Calculated properties

Compound; Space group; Case; Method; Remark; Energy of substitution [eV]
RhSn2; I4/mcm; point defect As_Sn, 1 out of 16; PBEsol; -; 0.51
pyrochlore Lu2Ge2O7; -; point defect Sb_Ge, 1 out of 8; HSE06; -; 3.49
ordered GaSe0.25S0.75; P-6m2; point defect Si_Ga (site 3 of 4), 1 out of 32; LDA; doubtful: it includes the strain energy of another functional's geometry; 1.50
YPt2Al3; P-3m1; point defect Zn_Al, 1 out of 27; optB88-vdW; doubtful: it includes the strain energy of another functional's geometry; 0.57
Al6C3N2; R-3m; Ti substituting for Al (next to 1 N), 1 in 24; TM; doubtful: it includes the strain energy of another functional's geometry; 0.10
Heusler TiCu2Al; -; point defect Sn_Al, 1 out of 8; HSE06; -; 0.77
ScZr2Rh4Zn; R-3m; point defect Li_Zn, 1 out of 4; PET-MAD-S 1.6 (machine-learned potential); -; 0.28
Hf3ZrS3Se5; P1; point defect Br_Se (site 1 of 5), 1 out of 10; SevenNet-0+D3(BJ) (machine-learned potential); -; -0.49
La2Zn3GaGe4; C222; point defect Ba_La, 1 out of 6; PBEsol; -; 0.15
PbO2; Pnma; point defect Pd_Pb, 1 out of 8; HSE06; -; 1.79
Pt2Al; Pnma; point defect Sn_Pt (site 1 of 2), 1 out of 16; HSE06; doubtful: it includes the strain energy of another functional's geometry; 1.22
WNbS4; P-6m2; point defect Re_Nb, 1 out of 4; LDA; doubtful: it includes the strain energy of another functional's geometry; 0.46
RbScSe2O6; P63mc; point defect Cl_O (4-fold site), 1 out of 24; SevenNet-l3i5+D3(BJ) (machine-learned potential); -; 1.37
super-Cmcm InSb; -; point defect Sc_In (site 1 of 2), 1 out of 12; MACE-MPA-0 (machine-learned potential); -; -1.22
Sc3NiAu2; P4/mmm; point defect Cd_Au, 1 out of 8; r²SCAN; doubtful; 1.16
ordered InP0.25As0.75; Pm; point defect Se_P, 1 out of 4; r2SCAN+rVV10; doubtful: it includes the strain energy of another functional's geometry; -0.03
rock-salt SnTe; Fm-3m; point defect I_Te, 1 out of 16; PBEsol; doubtful; 0.29
FeCo3Pt4; I4/mmm; point defect Ir_Co (next to 4 Co and 8 Pt), 1 out of 12; PET-OMat-S (machine-learned potential); -; 0.42
ilmenite-type CdSnO3; -; point defect Be_Sn, 1 out of 8; r²SCAN; -; 3.33
Mo3Se4; R-3; point defect Cd_Mo, 1 out of 12; HSE06; doubtful: the cell isn't fully relaxed; 1.55
FeSi-type RuSi; P213; S substituting for Ru, 1 in 16; PBEsol; -; 3.07
ThSi2-type YSi2; I41/amd; Ti substituting for Y, 1 in 10; r2SCAN+rVV10; -; 2.10
hexagonal YGaO3; P63cm; point defect S_O (site 3 of 4), 1 out of 18; LDA; doubtful: it includes the strain energy of another functional's geometry; 4.08
YCd2BiO6; R3; point defect W_Bi, 1 out of 4; PBEsol; -; -4.65
TiIrCuAl; F-43m; Ni substituting for Ir, 1 in 8; PET-OMat-S (machine-learned potential); -; 0.80
Cu3Au-type PtNi3; -; point defect Ta_Ni, 1 out of 24; BEEF-vdW; doubtful: it includes the strain energy of another functional's geometry; -1.55
BaSrBiSbO6; R3; point defect Rb_Ba, 1 out of 4; r²SCAN; -; 3.86
stannite Cu2HgSnTe4; -; point defect Cl_Te, 1 out of 16; LDA; doubtful: it includes the strain energy of another functional's geometry; -0.41
Hg6SSe5; C2; point defect I_Se (site 2 of 3), 1 out of 15; HSE06+D3(BJ); doubtful: it includes the strain energy of another functional's geometry; 0.55
In6AlP3As4; Cm; point defect Si_As (site 4 of 4), 1 out of 12; MS1; doubtful: it includes the strain energy of another functional's geometry; 1.26
cubic CaSiO3 perovskite; -; point defect Sb_Ca, 1 out of 8; r²SCAN; doubtful: the cell's symmetry or starting geometry may have kept it from a lower structure; 9.89
InGaPSb; Cm; point defect Cd_In (next to 1 P and 3 Sb), 1 out of 9; HSE06; doubtful: it includes the strain energy of another functional's geometry; 0.69